DFT results

Task: estimate the HSE06 hybrid DFT result for Nb₉O₂₁(AsO₄) (space group C2).
Answer: calculated E_gap 3.75 eV

Q: What does r2SCANh give for CaCuO₂ (space group P4/mmm)?
A: The calculated E_gap is 1.64 eV.
Experimentally, CaCuO2 (P4/mmm) has a band gap of 1.5 eV.

Task: estimate the G0W0 with spin-orbit coupling result for anti-K2NiF4-type Sr₄Sb₂O.
Answer: calculated E_gap 1.88 eV

Q: What does HSE06 hybrid DFT give for ordered MgSe₀.₂S₀.₈ (space group R-3m)?
A: The calculated E_gap is 2.92 eV.

Q: What does HSE06 hybrid DFT give for CNS2F5 (space group P-1)?
A: The calculated E_gap is 4.45 eV.

Q: What does G0W0 with spin-orbit coupling give for Ba₃Sc₂O₅Te (space group P4/mmm)?
A: The calculated E_gap is 3.20 eV.

Task: estimate the r2SCAN meta-GGA result for EuMg2Ag (space group Cmcm).
Answer: calculated E_gap 0.00 eV

Task: estimate the HSE06 hybrid DFT result for defect chalcopyrite ZnIn₂Te₄.
Answer: calculated E_gap 1.72 eV
In experiments on it, the band gap is 1.4 eV (indirect, photoconductivity).

Task: estimate the HSE06 hybrid DFT result for Mg3AuAl4(HPO4)4(PO4)4·8H2O (space group P1).
Answer: calculated E_gap 2.78 eV

Q: What does HSE06 hybrid DFT give for Ba₂CoGe₂O₇ (space group P-42₁m)?
A: The calculated E_gap is 3.71 eV.

Task: estimate the HSE06 hybrid DFT result for Sb₃Te (space group Cmcm).
Answer: calculated E_gap 0.00 eV

Task: estimate the HSE06 hybrid DFT result for LaAsO₄ (space group I4₁/a).
Answer: calculated E_gap 6.32 eV

Q: What does r2SCAN+U give for CsCuF4 (space group I4/mcm)?
A: The calculated E_gap is 2.39 eV.

Task: estimate the G0W0 with spin-orbit coupling result for Sc2Ge2O7 (space group Fd-3m).
Answer: calculated E_gap 6.43 eV

Task: estimate the an optimally tuned hybrid with spin-orbit coupling result for Sr₃Al₂O₆ (space group P1).
Answer: calculated E_gap 6.78 eV
Measurements on Sr3Al2O6 (Pa-3) find a band gap of 6.3 eV.

Q: What does HSE06 hybrid DFT give for KMgAs (space group P4/nmm)?
A: The calculated E_gap is 2.02 eV.